Computed values

Crystal, Symmetry, Functional, Result
Sr2AgInAs2H2, "P-4m2, #115", DFT (r2SCAN), density ρ 5.59 g/cm³; formation energy with respect to competing phases 37 meV atom⁻¹; E_coh 3.10 eV per atom
Zr2CN, P63/mmc, DFT (r2SCAN), density ρ 6.73 g/cm³; formation energy with respect to competing phases 186 meV atom⁻¹; E_coh 7.29 eV per atom; DOS at the Fermi level 0.29 per eV per atom
Ti4Nb2GaAlH2, "I4/mmm, #139", DFT (PBEsol), density ρ 5.94 g/cm³; formation energy with respect to competing phases 36 meV atom⁻¹; DOS at the Fermi level 0.85 per eV per atom
Na2AgSb, "Cmcm, #63", r2SCAN+rVV10, density ρ 4.46 g/cm³; formation energy with respect to competing phases -30 meV atom⁻¹; E_coh 2.48 eV per atom